Calculated properties

Compound  Space group  System  Method  Remark  Result
β-Si₃N₄(101̄0) with 4.5 NH₂/nm² and 4.5 NH/nm²  -  band of the antisymmetric N-H stretch of hydrogen-bonded NH2 bonded to Si (6 modes per cell) at the reacting site before the step N-H* + HfCl4 → N-HfCl3* + HCl, A_cell = 1.3 nm²  rev-vdW-DF2  not checked against measurements  infrared intensity I⊥ (per cell, field perpendicular to the surface plane) 0.3 km/mol
HfO2  Pca21  Sc on Hf's site next to Zr on Hf's site, charge 0, spin 1/2, about C1 symmetry, nucleus: O with 1 Sc at 2.16 Å and 2 Hf at 2.24 to 2.25 Å, with the most spin  r2SCAN on HSE06 geometries  the electron may be partly the host's own  ¹⁷O quadrupole coupling constant -12.0 MHz; spin-up minus spin-down electron count in the atom's Voronoi cell 0.720 electrons
MgZnO2 (Pmc21) with Sb on 6.25% of the Mg sites (1.3×10²¹ cm⁻³)  -  ordered alloy, periodic array of neutral dopants, at the undoped r2SCAN lattice, site symmetry m, no spin-orbit coupling  r2SCAN  not checked against measurements; another form is close in energy, and other methods may prefer it  computed second in-gap impurity band from the bottom, centroid E − E_VBM 0.66 eV; computed lower edge of the second-lowest in-gap impurity band relative to the valence band maximum 0.55 eV; computed maximum energy of the second-lowest defect band in the gap above the VBM 0.68 eV; electron occupancy of the next-to-lowest impurity band in the gap 100 %; Sb projection of the second impurity band up from the bottom of the gap 23 %; antimony-neighbour weight of the 2nd-lowest impurity band in the gap 55 %
N_O with added H near the a-SiO₂/a-InGaZnO₄ interface  -  1.1 Å into the a-InGaZnO₄ from interface 2  HSE06  one site in one model; not checked against measurements  binding energy with respect to atomic H (positive = exothermic binding), q = 0 → 0 4.66 eV; binding energy Eb referenced to an isolated H atom, positive for a bound state, for the Fermi level at the conduction band minimum of amorphous InGaZnO₄ 3.34 eV
the gas-phase ligand exchange Pt(acac)2 + AlI3 → Pt(acac)I + Al(acac)I2  -  acac: acetylacetonate  ωB97M-V//ωB97X-D3(BJ)  -  Eckart tunneling correction factor for the highest transition state at 100 °C 1; Eckart tunneling correction factor for the highest transition state at 200 °C 1; Eckart tunneling correction factor for the highest transition state at 300 °C 1; Eckart tunneling correction factor for the highest transition state at 400 °C 1
amorphous Ga-Zn oxide (Ga:Zn = 5:1)  -  Ga atom (bonded to 4 O; 3.94 Å from the defect) at interstitial H (charge -1; as H on metal; nearest metals Zn at 1.7 Å, Ga at 1.7 Å, Zn at 2.5 Å, Ga at 2.9 Å and Ga at 3.1 Å)  LAK on r2SCAN geometries  such values missed their lab check; a learned potential made the glass; usually not the lowest form at this charge  nuclear quadrupole coupling constant C_Q of ⁷¹Ga -17.1 MHz
amorphous-phase InGaZnO₄  -  Zn atom (neighbours O at 1.92, 2.00, 2.01 and 2.02 Å; nearest metal Zn at 2.92 Å; 3.98 Å from the defect) at an O vacancy with one H 2.9 Å away (charge 0; as H on metal; the missing O was bonded to 3 In and 1 Ga; the metals nearest to the vacant site are In at 1.8 Å, In at 2.2 Å, Ga at 2.2 Å, In at 3.4 Å and In at 3.6 Å)  LAK on r2SCAN geometries  a learned potential made the glass; it may ionize in a larger cell; this form is never the stable one in HSE06  s-projected atomic spin population (PAW sphere) 0.003 electrons; p contribution to the atom's net spin in its projector augmented-wave (PAW) sphere 0.002 electrons; d-projected spin population within the atomic PAW sphere 0.001 electrons
hafnium monocarbide  Fm3̄m  (111)[112̄] shear loading, all other σij = 0  RPBE  not checked against measurements; in r2SCAN an instability sets in before the peak  shear strain (engineering) at peak stress 42 %
Sc-doped Ru(101̄0) (one substitutional dopant, site 3.0 Å below the surface)  -  -  BEEF-vdW on rescaled rev-vdW-DF2 geometries  the same calculation in rev-vdW-DF2 missed its lab check on pure metals  Sc-for-Ru substitution energy vs. solid scandium and ruthenium -0.62 eV; segregation energy ΔE_seg referenced to a like site 4.6 Å beneath the surface (negative values favour this site) -0.21 eV
lone Zn adatom at a B-type step edge on the Zn(0001) surface  -  -  r2SCAN+rVV10  this method missed its lab check on barriers  hop barrier on the terrace at the top of the step 0.025 eV; edge-diffusion activation barrier at the lower step edge (hop mechanism) 0.278 eV; descent saddle-point energy for the hop mechanism, relative to the upper-edge adsorption site 0.001 eV; ES barrier for descent by hopping, E_saddle(step) − E_saddle(terrace) -0.021 eV; Eex for descent of the step (from the upper edge) 0.052 eV; saddle-point energy for step descent by exchange relative to the terrace-diffusion saddle point 0.030 eV
GaN (0001̄) surface, 2×2, Ga adatoms, otherwise adsorbate-free  -  neutral Sc atom on Ga's site, lateral cell area of 1.05 nm²  RPBE//r2SCAN+rVV10  r2SCAN+rVV10 missed its lab check  E_seg (layer 6 → adatom site), negative if favorable -1.57 eV; E_seg(6→2), negative = favourable -1.21 eV; E_seg(6→4), negative = favourable -0.06 eV
initially bare Rh(111), after adsorbing 12.1 S per nm²  -  reaction S(g) → S(surface), 0.75 nm² cell  r2SCAN+rVV10  this method missed its lab check; a rebuilt layer, which a real surface needn't reach; r2SCAN+rVV10's magnetism here may be an artefact  cumulative average reaction energy up to this coverage, starting from zero -4.67 eV
reaction Ni(acac)2* → Ni(CH3C(O)CHC(CH2)O)(acac)* + H* on Al-terminated NiAl(100)  -  acac: acetylacetonate  r2SCAN+rVV10//rev-vdW-DF2  this method puts whole depositions too far uphill  ΔE of reaction with adsorbates at infinite separation -0.54 eV
P21/c HfO₂ with C substituting on 3.12% of anion sites, charge-balanced by O vacancies at 3.12% site concentration  -  Hf₃₂C₂O₆₀ supercell, zero stress  HSE06  -  mean static relative permittivity at constant strain 16.9; smallest eigenvalue of the static εr tensor at zero strain change 15.0; intermediate principal clamped static permittivity ε^S 17.7; largest principal static dielectric constant at fixed strain 18.1
isolated V adatom on Pd(111)  -  -  transition-state theory on RPBE with PBEsol's prefactor  the same calculation in r2SCAN+rVV10 missed its lab check on barriers; functionals disagree on its spin; the slab's magnetism may be an artefact; only a scale, as the barrier is under 3 kT  site-to-site jump frequency per path along the easiest direction at 400 °C 4.1e+11 s⁻¹
ZrSiO4  I41/amd  vacancy of O next to a vacancy of O, charge -3, spin 1/2, about C1 symmetry, nucleus: Zr with 6 O at 2.13 to 2.72 Å and 1 Zr at 3.09 Å, 3.09 Å from the atom with the most spin  PBEsol on HSE06 geometries  hardly checked against measurements for such a metal; much of the isotropic part may be the PAW potential's error; the isotropic part is numerically unsure by about 3 MHz; the orbital term is left out, and may be large; the isotropic part lacks core polarization  ⁹¹Zr Fermi contact term A_iso -38.3 MHz
AlAs (F-43m) with Si replacing 3.12% of the Al atoms (6.8×10²⁰ cm⁻³)  -  neutral dopant in a -43m configuration, repeated periodically, cell clamped at the dopant-free r2SCAN lattice  r2SCAN  not checked against measurements  mean bond distance between the silicon atom and its first neighbours 2.413 angstrom; displacement of the Si atom from its ideal lattice site 0.00 angstrom; average distance from the original host atom to its nearest neighbors before substitution 2.459 angstrom
titanium mononitride  Fm3̄m  close-packed A-type step (square microfacet) on the Ti-terminated (111) surface, unreconstructed, one layer high, from the vicinal (223) surface with terraces 12.0 Å wide, second lowest-energy edge termination in PBEsol at midway chemical potentials, whose least coordinated atom is Ti with 3 neighbours, with 0.33 more N atoms per period than the crystal and its terraces would have, mean over the Ti atoms with 3 neighbours within 2.53 Å  PBEsol  -  z − z_bulk (z along the outward normal of the vicinal surface) -0.12 angstrom; mean signed deviation of bond lengths from their bulk values -4.2 %; centroid of the occupied d-projected DOS with respect to EF -2.56 eV
gas-phase dissociative ionization e⁻ + IrCp(NH3) → IrCp⁺ + NH3 + 2 e⁻  -  -  CCSD(T)//ωB97X-D3(BJ)  not checked against measurements  Eth (thermochemical, 0 K) 8.06 eV
amorphous In-Zn-O with In:Zn = 1:2  -  O atom (neighbours In at 2.05 Å (which has 4 O), In at 2.15 Å (5 O), In at 2.27 Å (5 O); 2.35 Å from the defect) at an O vacancy (charge +2; the missing O was bonded to 2 In and 2 Zn; nearest metals Zn at 2.2 Å, In at 2.5 Å, Zn at 2.6 Å, In at 2.6 Å and Zn at 3.3 Å), broadened by 1 eV, energy scale aligned to the experimental peak of ZnO  r2SCAN with a full core hole  not checked against measurements; a learned potential made the glass  X-ray absorption cross-section σ at O K-edge peak 1 of 4 1.02 Mb; σ_peak (O K-edge, 2nd of 4 peaks) 0.66 Mb; maximum cross-section of the 3rd of 4 peaks in the O K-edge absorption spectrum 0.81 Mb; O K-edge absorption cross section at the 4th of 4 peaks 0.32 Mb
B replacing Si at the bcc Ta(110)/C54 TiSi₂(001) coincidence interface  -  interfacial solute concentration 1 atom per 1.18 nm², surface meshes matched 6:15, azimuthal rotation 10.7°, epitaxial strains in Ta of 1.6% and 0.2%, Miller indices for a < b < c  PBEsol  the same calculation in r2SCAN missed its lab check; an idealized interface, with no sites tried inside the Ta; may depend strongly on the coverage; the conductor would break within itself first  effect of solute on work of separation, per solute atom, Rice-Wang (positive = cohesion-enhancing, negative = embrittling), TiSi₂-side fracture surface carrying the solute -0.02 eV
germanium  Fd3̄m  Cu substituting for Ge at the Lomer dislocation, Burgers vector 1/2⟨110⟩, line along ⟨110⟩, glide plane (001), core structure: 5/7 ring, one defect per 16.1 Å of line  r2SCAN  the crystal between the cell's cores is strongly sheared  nearest-neighbor distance of Cu in bulk, q = 0 2.31 angstrom; Löwdin atomic charge on Cu in the bulk (q = 0) 0.79 e; Hirshfeld moment on the Cu atom in the bulk crystal (q = 0) 0.10 Bohr magnetons; relaxation volume in the bulk, charge state 0 -4.8 Å³
Al(CH3CH(CH2)CH3)2 adsorbed on Al/Ru-terminated RuAl(110)  -  -  rev-vdW-DF2  -  d(Al_ads–Ru_surf), shortest 2.43 angstrom; shortest adsorbate-surface Al-Al bond length 2.73 angstrom; d(C_ads–Ru_surf), shortest 2.31 angstrom; longest Al-C bond length in the adsorbate 2.35 angstrom; largest C-C bond length inside the adsorbate 1.54 angstrom; r(C–H) within the adsorbate 1.14 angstrom
Fe substituting for Ga near the a-HfO₂/a-InGaZnO₄ interface  -  2.9 Å into the a-InGaZnO₄ from interface 1  r2SCAN  one site in one model; shallow levels aren't counted  equilibrium charge state for EF = E_VBM of a-InGaZnO₄ 1 e; q at EF = E_CBM of amorphous InGaZnO₄ 0.00 e
C-type yttrium(III) oxide  -  Ge_Y-Ge_Y complex, charge -1, spin 1/2, on the Y site with 6 O at a mean 2.28 Å and the Y site with 6 O at a mean 2.28 Å, about C1 symmetry, nucleus: Ge with 3 O at 1.78 to 1.87 Å, part of the defect and with the most spin  r2SCAN on HSE06 geometries  this charge is never the stable one  nuclear quadrupole coupling constant CQ of ⁷³Ge 30.2 MHz; spin-up minus spin-down electron count in the atom's Voronoi cell 0.491 electrons
(V_N + O) near the interface of GaN(0001) with overlying Al₂O₃  -  1.5 Å deep in GaN, interface 1, Ga-face (0001) GaN/Al₂O₃  r2SCAN  one site in one model; the defect moves or rebonds away from this site; includes a wider rearrangement of the stack; a lower state of another sort isn't counted; not checked against measurements  binding energy relative to an isolated O atom (positive if bound) with the Fermi level at the valence band maximum of GaN 5.35 eV
bare TiO₂ anatase (101) surface  -  surface Ti atom (bonded to 5 O, and to N of the adsorbate; 0.8 Å below the adsorbate-free surface's top heavy atom) beside intact adsorbed N2O, surface coverage 0.86 nm⁻²  HSE06 ΔSCF on r2SCAN+rVV10 geometries  less sure for a transition metal in a compound  Ti 2p3/2 relative binding energy (substrate line set to zero) -0.07 eV
an O vacancy in amorphous In-Ga-Zn oxide (In:Ga:Zn = 10:1:1)  -  177-atom sample no. 1  r2SCAN  a learned potential made the glass; not checked against measurements  all-O-site mean energy relative to the global minimum found, q = +2, each site only locally optimized 1.60 eV
the gas-phase dissociation Cu(nacnac)(C2H4)⁻ (rearranged) → Cu(C2H4)⁻ (as loosely held pieces) + nacnac  -  nacnac: N,N'-dimethyl-2,4-pentanediiminato  ωB97M-V//ωB97X-D3(BJ)  not checked against measurements; the ion is at best metastable  D(0 K) 2.95 eV
Cu(111) clean surface  -  reaction WCl4* → WCl3* + Cl* (further dissociation; following WCl5 → WCl4* + Cl*; the grafted W is bonded to seven Cu of the surface), lateral cell area of 0.88 nm²  r2SCAN+rVV10  not checked against measurements  forward reaction barrier, Ea,fwd 0.35 eV; activation energy of the reverse reaction 0.07 eV
Pt(111) clean surface  -  reaction Ta(NMe2)5 → Ta(NMe2)4* + NMe2* (dissociative adsorption), lateral cell area of 1.07 nm²  RPBE//r2SCAN+rVV10  r2SCAN+rVV10 missed its lab check on barriers; a higher saddle may lie on the way; crowded by its periodic images; its electronic state is in doubt; the saddle covers only a later part of the step; the saddle may be that of another motion  activation barrier, largest rise from a minimum to a saddle -0.03 eV; ΔE‡ measured from the infinitely separated reactants 2.42 eV; energetic span of the reaction path (largest rise from any state to a later one) 2.45 eV
monoclinic zirconium oxide  -  Os_Zr, charge -1, spin 1/2, about C1 symmetry, nucleus: O with 1 Os at 2.01 Å and 2 Zr at 2.01 to 2.15 Å, 2.01 Å from the atom with the most spin  r2SCAN on HSE06 geometries  in a test radical the isotropic part was over 25% off the all-electron value  ¹⁷O A_iso -6.07 MHz; ¹⁷O anisotropic HFCC A_aniso (A∥ = A_iso + 2A_aniso) -6.15 MHz